{"formula": "Zr2Ni3Si", "sg": "P63/mmc", "case": "(20-21) surface, no spin", "xc": "GGA-PBEsol", "specific surface energy [J/m2]": 2.28}